Formula	Symmetry	Case	Functional	Remark	Result
BaMg₅P₄	P3̄m1	+2.25% [11̄00] uniaxial strain, lateral dimensions fixed	r²SCAN	-	static dielectric constant 21
BeMg₂ZnS₄	P4̄2m	-	r²SCAN	-	density 2.656 g/cc; average nearest-neighbour interatomic distance 2.251 Å; lattice constant a 5.360 Å; lattice constant c 5.469 Å; average distance from Zn to its 4 nearest neighbors 2.353 Å; average distance from Mg to its 4 nearest neighbors 2.426 Å
BeZn₃Se₃Te	Pmm2	-	HSE06	-	density 5.164 g/cc; average nearest-neighbour interatomic distance 2.427 Å; lattice constant a 4.004 Å; b lattice parameter 4.005 Å; lattice constant c 11.42 Å; average distance from the Be site to its 4 nearest neighbors 2.316 Å
C16 Al₂Cu	-	-	r2SCAN+rVV10	-	DOS within ~0.4 eV of E_F 0.318 states/eV per atom
Pt2CuSi	P4/mmm	-	MACE-MPA-0 (machine-learned potential)	-	lowest q = 0 optical phonon frequency ν_opt (minus sign if imaginary) 37.95 cm^-1
δ-Al₃Ni₂	P3̄m1	-	optB88-vdW	-	DOS within ~0.2 eV of E_F 0.266 states/eV per atom
CuGaC₄N₄	P4̄3m	-	TASK	-	computed smallest direct gap 3.720 eV
YSc₂In₃S₆	C2/m	-	r²SCAN	-	average distance from S to its 6 nearest neighbors 2.909 Å
Ga₄Al₂PSb₅	P3m1	-	GGA-PBEsol	-	compression modulus 56 GPa
KTaF6	Fm-3m	-	SevenNet-l3i5 (machine-learned potential)	-	ΔH_f -3.3 eV atom⁻¹
Cs₃LuBrCl₅	P1	-	HISS	doubtful	hole conductivity effective mass (directional harmonic mean) 3.882 m₀
Mg6AlSn	Amm2	-	HSE06	-	computed E_g 0.0 eV
TiNb₂Pt	P4₂/mmc	-	LDA	-	DOS within ~0.2 eV of E_F 0.737 states/eV per atom
HfCuSn	P4/nmm	-	HSE06	without LO-TO splitting	top zone-centre optical mode 207 cm^-1
K2MgBr2I2	I4/mmm	-	GGA-PBEsol	-	elastic constant C44 4.12 GPa; highest Gamma-point phonon wavenumber of the calculated cell 223.6 cm^-1; isotropic Poisson ratio (VRH) 0.306; speed of sound (longitudinal, polycrystalline) 2.785 km/s; aggregate shear-wave velocity V_S 1.472 km/s; Debye temperature from elastic wave velocities 150.2 K
MgScNS	P4/mmm	-	LDA	-	lowest q = 0 optical phonon frequency ν_opt (minus sign if imaginary) -197.8 cm^-1
LuY2N3	Imm2	-	revTPSS	-	computed smallest direct gap 2.083 eV
CaAg₂In	Fm3̄m	-	LDA	-	average volume per atom 20 A^3/atom
L10 CoPt	P4/mmm	+2.4% uniaxial strain along [110], other dimensions held	MACE-MPA-0 (machine-learned potential)	without LO-TO splitting	top zone-centre optical mode 175 cm^-1
La₂TeSeCl₂	Pmm2	-	SevenNet-0+D3(BJ) (machine-learned potential)	doubtful: the cell and its end members may not have kept one structure	formation energy referenced to the Pmmn phases of LaSeCl and LaTeCl 39.41 meV/atom
ZrTi₅O₆	P6̄2m	-	r²SCAN	-	average volume per atom 11 A^3/atom
ordered Mg₀.₅Zn₀.₅S₀.₅Se₀.₅	R3m	0.5 GPa	GGA-PBEsol	-	static dielectric constant 8
Co₂RhNi₃Mg₆	Immm	+1% (001) biaxial strain	r²SCAN	-	lowest q = 0 optical phonon frequency ν_opt (minus sign if imaginary) 81.51 cm^-1
WRuIr₂	I4/mmm	-	r²SCAN	-	resistivity ρ at 300 K 17 μΩ·cm
RbRhS₂	R3m	-	PBEsol+DMFT	-	computed E_g 1.5 eV
ordered Sn₀.₁₂₅Ge₀.₁₂₅Si₀.₇₅	Pm	[100]–[001] shear strain: +1.5%	r²SCAN	-	strain energy E_s 0.711 meV/atom; shear component of the stress tensor 0.689 GPa
YIr2Al3	P6/mmm	-	GGA-PBEsol	-	lowest q = 0 optical phonon frequency ν_opt (minus sign if imaginary) 99.04 cm^-1; ab-plane electron-phonon resistivity at 300 K 41.81 μΩ·cm; phonon-limited resistivity along the c axis at 300 K 11.40 μΩ·cm; λ_e-ph 0.684; electronic mean free path at T = 300 K 6.734 nm
Ba₂AlInO₅	Fmm2	-	r2SCAN+D3(BJ)	-	average electron effective mass 0.49 m₀
Sn₂TiS₃Se₃	P3m1	-	HSE06+D3(BJ)	-	computed E_g 0.9 eV
Ti₃S₂Se₄	P3m1	-	LDA	-	DOS within ~0.2 eV of E_F 0.321 states/eV per atom
Pb7CdTe8	Pmmm	-	HSE06	-	computed E_g 0.9 eV
BiAsSe3	R3m	at 1 GPa	r2SCAN+D3(BJ)	without LO-TO splitting	top zone-centre optical mode 223 cm^-1